DFT results

harmonic transition-state theory on r²SCAN+rVV10//rev-vdW-DF2 gives the reaction of surface-bound MoNI2 with one hydrogen adatom that leaves MoNI and HI adsorbed on the Mo/N-terminated (001) face of beta-phase Mo2N (remark: the same calculation in rev-vdW-DF2 missed its lab check on barriers; only an estimate, as no saddle converged) a log10 of the forward rate constant in s⁻¹ at 200 °C, per site at unit coverages of -8.7, a log10 of the forward rate constant in s⁻¹ at 300 °C, per site at unit coverages of -5.0, a log10 of the forward rate constant in s⁻¹ at 400 °C, per site at unit coverages of -2.4 and a common logarithm of the rate constant of the back reaction in s⁻¹ per site, at 300 °C and unit coverages of 12.1.
r2SCAN predicts that silicon-doped InAs (F-43m) with a dopant concentration of 2.8×10²⁰ atoms/cm³ (1.56% of the indium replaced) (regular array of uncharged dopant atoms, r2SCAN+rVV10-optimized cell of the undoped host, spin-orbit effects omitted) (remark: the same calculation in HSE06 missed its lab check) has an absorption-edge blueshift of the pristine host in the rigid-band approximation (RBA) at equivalent electron doping of 1.291 eV, an electron optical mass (pristine host, rigid-band model, same carrier concentration) of 0.233 m₀ and an unscreened plasma frequency ħω_p (rigid-band model of the undoped host, same electron density) of 1.28 eV.
DD-r²SCAN gives nitrogen replacing oxygen neighboring fluorine in an interstitial position (N_O–F_i) in α-quartz SiO2 (P3_221, #154) (ground-state structure at each charge state q) (remark: not checked against measurements) a relaxation volume (charge state +1, electron reservoir at the VBM) of 8.3 Å³ and a defect relaxation volume in charge state +1 at E_F = E_CBM of 29.0 Å³.
r²SCAN+rVV10 predicts that atomic Cl adsorbed on bare Re(0001) (coverage 0.95 per nm²) has a closest bonding distance of adsorbate Cl to surface Re of 2.50 Å.
RPBE on r²SCAN geometries predicts that 1/2[110](001) slip in CoSi2 (Fm-3m, #225) (interlayer distance across the slip plane: 1.33 Å) (remark: not checked against measurements) has an unstable stacking energy, atoms relaxed only perpendicular to the fault plane of 2662 mJ/m².
optB88-vdW//rev-vdW-DF2 predicts that the reaction Ru(tmm)(CO)3* → Ru(CH2C(CH)CH2)(CO)3* + H* on Ru(0001) precovered with 3.1 tmm per nm² (1.59 nm² cell, tmm: trimethylenemethane) (remark: the same calculation in rev-vdW-DF2 missed its lab check on clean surfaces' barriers; it binds differently on the clean surface) has a difference in gas-referenced transition-state energy between the covered and clean surfaces (covered − clean) of 3.57 eV.
HSE06 + Boltzmann transport with a constant mean free path gives Re2Hf (P6_3/mmc, #194) (r2SCAN-relaxed structure) (remark: the same calculation in r2SCAN missed its lab check) a Hall carrier density at 295 K from the absolute value of the average Hall coefficient of 13.1 ×10²² cm⁻³ and a Hall mobility per nm of mean free path at 295 K of 0.379 cm²/Vs.
ωB97X-D3(BJ) gives the first-order saddle point on the gas-phase ligand-exchange pathway from SiBr4 + AlH(CH3)2 to SiHBr3 + Al(CH3)2Br (step 2 of the 2-step path with 2S+1 = 1) an Al-Br bond distance (bond that forms during the reaction) of 2.39 Å and an Al–Br Mayer BO (bond made in the reaction) of 0.69.
r²SCAN on r²SCAN+rVV10 geometries predicts that the reaction Si-CH3 + CH3OH → Si-OCH3 + CH4 of one molecule with one Si-CH3 bond in a-SiCN:H (39 at.% H, Si36N22C28H54) (one scissile bond (1.86 Å) chosen for a low-lying product state, attacked Si centre bound to 1 H, 2 N and 1 C, leaving-group C bound to 3 H and 1 Si at 105°, 107° and 120° to the scissile bond) (remark: the same calculation in r2SCAN+rVV10 missed its lab check on reaction energies; the glass is a bond-switching model) has an E_products − E_reactants (free molecule and empty glass as reactants, byproduct removed to the gas phase) of -1.47 eV.
one-shot HSE06 on r²SCAN+rVV10 orbitals and geometries predicts that a substrate-free HfO2 film with a thickness of 3 cation layers, cut parallel to the (001) plane of the polar Pca21 crystal (bulk P ∥ c, clean slab) (remark: not checked against measurements; it may have no barrier to the lower form; only metastable; the k-mesh can miss a band edge) has an ionization potential E_vac − E_VBM at the positively polarized surface of 5.35 eV, an ionisation potential at the negatively polarised face of 7.97 eV, an electron affinity of the positive polar surface of 2.11 eV, a depth of the conduction band minimum below the vacuum level of the negative polar face of 4.73 eV and a computed bandgap (counting any surface states) of 3.2 eV.
optB88-vdW//rev-vdW-DF2 predicts that the reaction 2 NiAl(s) + Al(CH3)3(g) → Ni2Al3(s) + 3/4 C(s) + 9/4 CH4(g) (remark: this method missed its lab check, putting depositions too far uphill) has a reaction energy (electronic) of -1.71 eV, a reaction free energy at 200 °C with each gas at 1 bar of -1.98 eV, a reaction free energy at 300 °C with each gas at 1 bar of -2.04 eV and a reaction free energy at 400 °C with each gas at 1 bar of -2.10 eV.
RPBE gives interstitial O at the L1_2 Al3Sc Σ5 (310)[001] symmetric tilt grain boundary (0.95 at/nm² of solute) (remark: not checked against measurements) an E_seg at the most stable site vs. the same site type in bulk Al3Sc (negative if bound) of -0.80 eV.
scalar-relativistic ωB97M-V gives an isolated neutral C–F atom pair (lowest electronic state found, relative to the separated-atom limit) (remark: not checked against measurements) a pair interaction energy at an interatomic distance of 0.6 Å of 73.12 eV, a pair interaction energy at an interatomic distance of 0.7 Å of 33.87 eV, a pair interaction energy at an interatomic distance of 0.8 Å of 13.49 eV, a pair interaction energy at an interatomic distance of 0.9 Å of 2.911 eV, a pair interaction energy at an interatomic distance of 1 Å of -2.369 eV and a pair interaction energy at an interatomic distance of 1.1 Å of -4.793 eV.
one-shot HSE06 on r²SCAN+rVV10 orbitals and geometries predicts that a free-standing (100) film of 6 cation layers cut from non-polar orthorhombic (Pbcn) Hf0.5Zr0.5O2 (indexed on a 4.9 × 5.7 × 5.2 Å cell, Hf and Zr in alternate planes, with 2 H2O taken up on each face per 30 Å² cell) (remark: not checked against measurements; sensitive to the arrangement of H) has an ionisation energy change ΔIE from the bare film (bulk band-edge reference, two-face average) of -0.43 eV.
DD-PBE0 predicts that a-Ga-Zn-O (Ga:Zn = 2:1) containing an H_i defect (simulation cell of 168 atoms, sample ID 3, Fermi level at the conduction band bottom, energies vs. ½H2) (remark: a learned potential made the glass; not checked against measurements) has a defect formation energy at the lowest-energy site, q = +1 of 0.03 eV and a lowest formation energy over sites at charge -1, considering only hydride configurations at -1 of -0.17 eV.
RPBE//rev-vdW-DF2 gives cyclo[CH2CH2CH2CH2CH]* → cyclo[CH2CH2CH2CHCH]* + H* on Mo(110) (remark: not checked against measurements) an energy change of the surface reaction, each species adsorbed on its own of -0.53 eV.
RPBE predicts that solute Ti at the Mo(110)/bcc-Ta(110) CSL heterointerface (solute coverage 1 atom per 0.63 nm², 9:8 coincidence cell, 19.5° rotation, Ta strained 1.1% and 1.1%) (remark: not checked against measurements; an idealized interface, with no sites tried inside the Ta; an atom of the conductor has entered the other material) has a minimum segregation energy over all sites, relative to a substitutional site in bulk Mo (negative if bound) of 0.12 eV.
r²SCAN + Landauer transport predicts that the 24.7°/[110] asymmetric tilt boundary joining the (-6 6 5) plane of one grain to the (-7 7 1) plane of the other in CsCl-type RuAl (remark: this method missed its lab check on pure metals' clean boundaries) has a resistance-area product of 1.14 fΩ m², a ⟨R⟩ for electrons impinging from the (-6 6 5) grain of 61.4 %, a ⟨R⟩ for electrons impinging from the (-7 7 1) grain of 60.9 % and a Landauer–Büttiker conductance per unit area of 0.5353 ×10¹⁵ S/m².
r²SCAN+rVV10 gives In-doped wurtzite Al0.75Sc0.25N with In on 8.33% of cation sites (fully relaxed, one Al32Sc12In4N48 SQS, uniform switching through the layered hexagonal (P6_3/mmc) structure) (remark: this method missed its lab check; real films switch at far lower fields) a forward intrinsic coercive field (maximum-slope estimate from the switching path) of 19.7 MV/cm and an intrinsic switching field from the maximum slope of the energy path, backward of 18.6 MV/cm.
DD-r²SCAN predicts that iridium in an interstitial position (Ir_i) in β-Si3N4 (P6_3/m, #176) (total magnetization (μB): 1 for q = +2, 2 for q = +1) (remark: the carrier changes its orbital on the way; from an extrapolated curve; such barriers missed their lab check, and real ones can be far lower) has a ΔE_b for hole capture, q = +1 (classical, from potential energy curves along the configuration coordinate) of 0.10 eV.
TASK predicts that oxygen vacancy near the a-SiO2/a-InGaZnO4 interface (model 2) (in the amorphous SiO2, 0.5 Å away from interface 2) (remark: one site in one model; a metastable level in HSE06; includes a wider rearrangement of the stack; the same calculation in HSE06 missed its lab check) has a +1/0 trap level above the valence band edge of amorphous InGaZnO4 of 0.63 eV.
harmonic transition-state theory on RPBE//rev-vdW-DF2 gives *CoH(PF3)3 → *Co(PF3)3 + *H on the Al/Co-terminated CoAl(110) facet (remark: the program warned about an electronic state; a reactant or product has no intact minimum) a common logarithm of the rate constant of the back reaction in s⁻¹ per site, at 300 °C and unit coverages of 8.2.
scalar-relativistic MP2 gives an isolated pair of neutral Mg atoms (lowest electronic state found, relative to the separate atoms) (remark: not checked against measurements) a pair interaction energy at an interatomic distance of 0.35 Å of 972.4 eV, a pair interaction energy at an interatomic distance of 0.4 Å of 698.0 eV, a pair interaction energy at an interatomic distance of 0.45 Å of 521.1 eV, a pair interaction energy at an interatomic distance of 0.5 Å of 404.5 eV, a pair interaction energy at an interatomic distance of 0.6 Å of 267.9 eV and a pair interaction energy at an interatomic distance of 0.7 Å of 162.8 eV.
harmonic transition-state theory on r²SCAN+rVV10//rev-vdW-DF2 predicts that the loss of one H atom from adsorbed SiH(CH3)3 to the W(110) surface, leaving Si(CH3)3* and H* (remark: the same calculation in rev-vdW-DF2 missed its lab check on barriers; it probably has a faster way to split; no saddle was found on the path; a reactant or product has no intact minimum) has a common logarithm of the rate constant of the back reaction in s⁻¹ per site, at 300 °C and unit coverages of 3.0.